{"compound": "Lu7Pd2Te2", "space_group": "Imm2", "system": "r2SCAN structure, axes a < c < b", "method": "LAK + Boltzmann transport with a constant mean free path", "remark": "not checked against measurements", "transverse ordinary magnetoresistance Δρ/ρ_0 (three-axis mean, B × mean free path = 100 T·nm) [%]": 2.3, "transverse ordinary magnetoresistance Δρ/ρ_0 (three-axis mean, B × mean free path = 1000 T·nm) [%]": 78, "longitudinal orbital magnetoresistance Δρ/ρ at Bℓ = 100 T nm, averaged over three axes [%]": 1.1, "longitudinal orbital magnetoresistance Δρ/ρ at Bℓ = 1000 T nm, averaged over three axes [%]": 32}
{"compound": "a-GaZnO (Ga:Zn = 2:1)", "system": "Zn atom (bonded to 4 O; to 3 O without the defect; 3.77 Å from the defect) at an O vacancy holding one H (charge -1; as H on metal; the missing O was bonded to 2 Ga and 1 Zn; nearest metals Ga at 1.4 Å, Zn at 1.8 Å, Ga at 2.2 Å, Ga at 3.1 Å and Ga at 3.2 Å)", "method": "r²SCAN", "remark": "such values missed their lab check; a learned potential made the glass; metals trap two of the electrons", "QCC C_Q for Zn-67 [MHz]": -27.9, "η (EFG)": 0.40}
{"compound": "Ni₂Si", "space_group": "Pnma, #62", "system": "interstitial B (Bᵢ) diffusion", "method": "r2SCAN+rVV10 on rescaled r2SCAN geometries", "remark": "not checked against measurements; reaching this path from the most stable site may cost more", "activation energy for migration in the (100) plane neglecting zero-point energy [eV]": 0.97, "ZPE-corrected (100) in-plane migration barrier (ZPE from r2SCAN) [eV]": 0.94}
{"compound": "RuTi", "space_group": "Pm-3m", "system": "Re migration by the vacancy mechanism, on Ti's site, paired with a vacancy of Ti, rich limits set by the pure elements or spontaneous vacancies, ignoring other compounds", "method": "PBEsol on r2SCAN geometries", "remark": "the same calculation in r2SCAN missed its lab check; may not be converged with the cell's size; diffusion in real samples may be far faster", "Ru-rich activation energy for diffusion via equilibrium vacancies [eV]": 5.67, "Ti-rich activation energy for diffusion via equilibrium vacancies [eV]": 7.18}
{"compound": "transition state of the gas-phase ligand metathesis of TiI₄ with Ga(CH₃)₃ yielding Ti(CH₃)I₃ and Ga(CH₃)₂I", "system": "singlet path, step 1 of 2", "method": "ωB97X-D3(BJ)", "r(Ga–I) for the bond made in the reaction [Å]": 2.84, "Mayer bond order of the new Ga–I bond made by the reaction": 0.23}
{"compound": "amorphous SiO₂ surface with 4.1 OH groups per nm²", "system": "band of the symmetric C-H stretch of CH2 bonded to C and N (the lower in wavenumber of 2 such; one mode per cell) at the reacting site before the step (O)2Hf(NEtMe)2* + H2O → (O)2Hf(NEtMe)(OH)* + HNEtMe (earlier: Hf(NEtMe)4 binds at O-H and loses NEtMe as HNEtMe, then the grafted group loses NEtMe as HNEtMe to another O-H), 1.5 nm² cell", "method": "PBEsol", "remark": "not checked against measurements; one small patch, and a learned potential made the glass", "infrared intensity I_⊥ (per cell, field perpendicular to the surface plane) [km/mol]": 38}
{"compound": "Ru(CO)₄* → Ru(CO)₃* + CO* on Al-terminated RuAl(100) with 5.6 CH₃ nm⁻² preadsorbed", "system": "1.07 nm² cell", "method": "rev-vdW-DF2", "remark": "the layer rearranges into a higher form than its reference, and a lower one may exist", "ruthenium-carbon distance in the activated complex (bond being broken) [Å]": 2.78, "TS imaginary mode frequency with a frozen slab (absolute value) [1/cm]": 70, "q_Bader(ads) at the TS [e]": -2.30, "zero-point vibrational energy correction to the forward reaction barrier [eV]": -0.02}
{"compound": "reaction AlH3(N(CH3)3)* → AlH3* + N(CH3)3* on Rh(111) precovered with 1.9 acac per nm²", "system": "1.57 nm² cell, acac: acetylacetonate", "method": "r2SCAN+rVV10//rev-vdW-DF2", "remark": "the same calculation in rev-vdW-DF2 missed its lab check on clean surfaces' barriers; the barrier may be too high, as the path starts above the reactants' lowest state; only an estimate, as no saddle converged; the slab's lower magnetic state isn't used", "E_TS − E(gas-phase reactant) [eV]": -1.89}
{"compound": "monoclinic HfO₂", "system": "Va_O–Sc_Hf, on the O site with 4 Hf neighbours at a mean 2.20 Å, net spin 0 μB at charge -1 and 1 μB at charge -2", "method": "r2SCAN + one-dimensional multiphonon theory with HSE06 coupling", "remark": "the pair isn't bound at some charges; one charge would lose its carrier to a band; such values missed their lab check badly, and real capture can be far faster", "σ_n (direct multiphonon, 300 K, q = -1) [cm²]": 1.3e-20}
{"compound": "Cu", "space_group": "Fm-3m", "system": "ordered alloy with Au on 1 of 16 Cu sites, neutral Cu15Au cell of symmetry Im-3m, in tension along [110], other stresses relaxed", "method": "RPBE", "true axial stress σ_t under 1% tensile strain [GPa]": 1.06, "true axial stress σ_t under 2.5% tensile strain [GPa]": 2.39, "true axial stress σ_t under 5% tensile strain [GPa]": 3.64, "true axial stress σ_t under 6.2% tensile strain [GPa]": 3.92, "true axial stress σ_t under 7.5% tensile strain [GPa]": 4.00, "true axial stress σ_t under 8.8% tensile strain [GPa]": 3.94}
{"compound": "HfSiO4", "space_group": "I41/amd", "system": "Al on Si's site next to a vacancy of O, charge 0, Cs symmetry, local vibrational mode: the 2nd highest of 2, mainly a stretch of O-Al, in a phonon gap", "method": "r²SCAN", "remark": "its lab check passed, but had no case like this", "harmonic wavenumber [1/cm]": 825, "harmonic frequency ω with an O atom 1.72 Å away from the defect's Al labeled as ¹⁸O instead of ¹⁶O [1/cm]": 798}
{"compound": "Li impurity at the Σ9 (114)[11̄0] symmetric tilt grain boundary in body-centered cubic Mo", "system": "one solute atom per 0.84 nm²", "method": "r²SCAN", "remark": "not checked against measurements", "free surface segregation energy E_seg (bulk Mo substitutional reference, most stable site on either fracture surface, exothermic negative) [eV]": -2.26}
{"compound": "a-GaZnO (Ga:Zn = 1:5)", "system": "O atom (neighbours Ga at 1.86 Å (which has 4 O), Zn at 2.02 Å (4 O), Zn at 2.11 Å (4 O), Zn at 2.14 Å (4 O)), defect-free, quenched sample 6, 1 eV broadening, energy scale calibrated to ZnO's measured peak", "method": "LAK with a full core hole on r2SCAN geometries", "remark": "not checked against measurements; a learned potential made the glass", "peak absorption cross section at the oxygen K edge (1st peak out of 2) [Mb]": 1.37, "absolute height of the 2nd of 2 peaks in the oxygen K-edge absorption spectrum [Mb]": 0.40}
{"compound": "interstitial O near the interfaces of SiO₂ on 4H-SiC(0001) and (000-1)", "system": "7.2 Å into the 4H-SiC from interface 1, the Si face, (0001), of 4H-SiC against SiO2, bonded to 1 C + 2 Si at charge +2, bonded to 4 Si at charge -2", "method": "TASK", "remark": "one site in one model; one charge is only metastable; the same calculation in HSE06 missed its lab check", "0/-1 trap level above the valence band edge of 4H-SiC [eV]": 3.74}
{"compound": "V adatom on free-standing single-layer 1H-MoS₂ containing three empty S columns about one ring", "method": "r2SCAN+rVV10", "remark": "this method missed its lab check", "adsorption energy at the most stable site, relative to the isolated atom (positive = bound) [eV]": 5.01, "E_TS (through-sheet penetration, free atom = 0) [eV]": -3.45, "formation energy at the most stable site, referenced to bulk V [eV]": -0.10, "E_f of the penetration transition state (μ_V = bulk V) [eV]": 1.47, "energy of the lowest-energy site referenced to the adatom on the pristine sheet [eV]": -2.58, "transition-state energy of through-layer migration, adatom on the pristine layer as reference [eV]": -1.01}
{"compound": "CO2 adsorbed on Al/Cu-terminated θ-CuAl2(101)", "method": "detailed balance with unit sticking on optB88-vdW//rev-vdW-DF2", "remark": "the same calculation in rev-vdW-DF2 missed its lab check on binding energies", "log₁₀ of the desorption rate coefficient in s⁻¹ at 200 °C": 7.9, "log₁₀ of the desorption rate coefficient in s⁻¹ at 300 °C": 9.4, "log₁₀ of the desorption rate coefficient in s⁻¹ at 400 °C": 10.4}
{"compound": "amorphous In-Ga-Zn oxide (In:Ga:Zn = 3:2:1)", "system": "In atom (bonded to 5 O and 1 H; to 6 O without the defect; 2.20 Å from the defect) at an O vacancy holding one H (charge -1; as H on metal; the missing O was bonded to 2 In, 1 Ga and 1 Zn; nearest metals Zn at 1.8 Å, Ga at 2.0 Å, In at 2.2 Å, In at 2.6 Å and In at 3.3 Å)", "method": "HSE06 on r2SCAN geometries", "remark": "such values missed their lab check, which had only other elements; a learned potential made the glass; it may ionize in a larger cell; metals trap two of the electrons, and in HSE06 such forms are almost never as stable as charge +1; includes a lasting rearrangement of the glass", "quadrupole coupling constant C_Q of ¹¹⁵In [MHz]": 260}
{"compound": "the reaction SiH2Cl2* → SiHCl2* + H* on Si-terminated NbSi2(10-12) precovered with 6.5 Br per nm²", "system": "1.53 nm² cell", "method": "harmonic transition-state theory on r2SCAN+rVV10//rev-vdW-DF2", "remark": "the same calculation in rev-vdW-DF2 missed its lab check on clean surfaces' barriers; the surface itself rearranges; the layer rearranges into a higher form than its reference, and a lower one may exist", "300 °C reverse rate constant per site at unit coverages, log10(k/s⁻¹)": 5.5, "log10 of the reactive sticking coefficient at 300 °C, neglecting site blocking by the layer": -12.5}
{"compound": "HfZrO₄", "space_group": "Pc, #7", "system": "Rh_Hf defect, net spin 1 μB at charge -2 and 0 μB at charge -3, in a metastable form at charge -2", "method": "DD-r2SCAN", "remark": "such values missed their lab check", "vertical optical emission energy, conduction band to defect, charge -2 before capture [eV]": 1.00, "vertical photoionization energy for electron emission from charge state -3 [eV]": 3.40}
{"compound": "Ga₂O₃ in the amorphous phase", "system": "O atom (bonded to 3 Ga; 3.75 Å from the defect) at interstitial H (charge -1; as H on metal; nearest metals Ga at 1.6 Å, Ga at 2.3 Å, Ga at 3.0 Å, Ga at 3.1 Å and Ga at 3.2 Å)", "method": "HSE06 on r2SCAN geometries", "remark": "such values missed their lab check; a learned potential made the glass; usually not the lowest form at this charge", "oxygen-17 quadrupolar coupling C_Q [MHz]": 5.33}
{"compound": "reaction AlCl3* → AlCl2* + Cl* on Al-terminated γ-TiAl(110) precovered with 4.4 N(CH3)2 per nm²", "system": "1.37 nm² cell", "method": "rev-vdW-DF2", "remark": "this method missed its lab check on clean surfaces' barriers; the saddle has no imaginary mode on a rigid slab; the layer rearranges into a higher form than its reference, and a lower one may exist; it binds differently on the clean surface", "difference in gas-referenced transition-state energy between the covered and clean surfaces (covered − clean) [eV]": 1.15}
{"compound": "one fluorine atom introduced into the amorphous TiN structure", "system": "mean over cells", "method": "r2SCAN on a learned potential's geometries", "remark": "a learned potential made the glass; too high, as those sites weren't relaxed in DFT", "median of the other sites' energies referenced to the most stable site [eV]": 2.77}
{"compound": "amorphous InGaZnO4", "system": "one N2 molecule, at one cell's lowest site, centred 2.47 Å from the nearest atom of the undisturbed glass, closest contact N to Zn 2.47 Å", "method": "rev-vdW-DF2 on r2SCAN+rVV10 geometries", "remark": "not checked against measurements; a learned potential made the glass", "energy of solution from the gas phase (negative if energetically favourable) [eV]": 0.62}
{"compound": "gaseous FeF3", "system": "name: iron trifluoride", "method": "binary-encounter-Bethe (BEB) theory on G0W0 levels//ωB97X-D3(BJ)", "remark": "not checked against measurements", "electron-impact TICS at 15 eV [Å²]": 0.0423, "electron-impact TICS at 20 eV [Å²]": 1.07, "electron-impact TICS at 30 eV [Å²]": 3.07, "electron-impact TICS at 50 eV [Å²]": 5.25, "electron-impact TICS at 70 eV [Å²]": 6.21, "electron-impact TICS at 100 eV [Å²]": 6.73}
{"compound": "Si-I", "system": "Ga_Si–Al_Si, net spin 1 μB at charge -1 and 0 μB at charge -2", "method": "HSE06 + one-dimensional multiphonon theory", "remark": "the pair isn't bound at some charges; such values missed their lab check badly, and real capture can be far faster", "σ_n (direct multiphonon, 300 K, q = -1) [cm²]": 8.3e-18, "σ_n (direct multiphonon, 150 K, q = -1) [cm²]": 4.2e-18, "σ_n (direct multiphonon, 450 K, q = -1) [cm²]": 1e-17, "nonradiative electron capture coefficient at 300 K, direct multiphonon emission, for a center initially in charge state -1 [cm³/s]": 1.7e-10, "E_σ for electron capture near 300 K, initial charge state q = -1 [eV]": 0.02}
{"compound": "gaseous PtCl2(cod)", "system": "name: dichloro(1,5-cyclooctadiene)platinum", "method": "G0W0@ωB97X-D3(BJ)//ωB97X-D3(BJ)", "remark": "not checked against measurements", "binding energy of occupied level 1, counted from the highest, with levels of like energy grouped [eV]": 9.2, "binding energy of occupied level 2, counted from the highest, with levels of like energy grouped [eV]": 9.6, "binding energy of occupied level 3, counted from the highest, with levels of like energy grouped [eV]": 9.7, "binding energy of occupied level 4, counted from the highest, with levels of like energy grouped [eV]": 9.8, "binding energy of occupied level 5, counted from the highest, with levels of like energy grouped [eV]": 10.6, "binding energy of occupied level 6, counted from the highest, with levels of like energy grouped [eV]": 10.9}
{"compound": "β-Si₃N₄", "space_group": "P6₃/m, #176", "system": "Tc_Si defect, net spin 3 μB at charge -4 and 2 μB at charge -5", "method": "HISS", "remark": "one charge is never the lowest (negative U); an unsure charge correction; such values missed their lab check", "full width at half maximum of the emission band at 0 K for electron capture at charge -4 [eV]": 0.52, "spectral width of the emission at T = 0 K (h⁺ capture, initial q = -5) [eV]": 0.52}
{"compound": "a-InGaO (In:Ga = 1:2)", "system": "O atom (bonded to 1 In and 2 Ga; 2.61 Å from the defect) at an O vacancy holding one H (charge -1; as H on metal; the missing O was bonded to 2 In and 2 Ga; nearest metals In at 1.8 Å, Ga at 2.0 Å, In at 2.1 Å, Ga at 2.5 Å and Ga at 3.7 Å)", "method": "HSE06 on r2SCAN geometries", "remark": "such values missed their lab check; a learned potential made the glass; metals trap two of the electrons, and in HSE06 such forms are almost never as stable as charge +1", "oxygen-17 quadrupolar coupling C_Q [MHz]": 5.71}
{"compound": "a-InZnO (In:Zn = 2:1)", "system": "In atom (neighbours O at 2.12, 2.14, 2.15, 2.18, 2.22 and 2.37 Å; nearest metal Zn at 2.88 Å), defect-free, quenched sample 4", "method": "LAK ΔSCF on r2SCAN geometries", "remark": "not checked against measurements; a learned potential made the glass", "In 3d XPS binding energy shift vs. the mean over In atoms in the defect-free film [eV]": -0.23}
{"compound": "amorphous In-Ga-Zn oxide (In:Ga:Zn = 1:4:1)", "system": "O atom (bonded to 2 Ga and 1 Zn; 2.16 Å from the defect) at interstitial H (charge -1; as a hydroxyl; nearest metals Ga at 2.5 Å, Ga at 2.7 Å, In at 2.7 Å, In at 2.7 Å and Zn at 2.8 Å)", "method": "HSE06 on r2SCAN geometries", "remark": "such values missed their lab check; a learned potential made the glass; metals trap two of the electrons, and in HSE06 such forms are almost never as stable as charge +1; includes a lasting rearrangement of the glass", "oxygen-17 quadrupolar coupling C_Q [MHz]": 5.41}
{"compound": "W(110) slab, initially bare, with Br surface coverage of 4.7 atoms per square nanometre", "system": "removal of one surface atom as WBr4(g), 0.85 nm² cell", "method": "RPBE//r2SCAN+rVV10", "remark": "not checked against measurements; an upper bound", "minimum removal energy over the sites sampled, any ligands coming from the surface [eV]": 8.11}
{"compound": "MgZn7Se8", "space_group": "F-43m", "system": "boron-for-zinc substitution, an ordered alloy, on the 24g site with 4 Se neighbours at a mean 2.46 Å", "method": "HSE06", "nearest-neighbour B–Se distance, charge state +1 [Å]": 2.11, "Δr(B) from the lattice site, q = +1 [Å]": 0.01}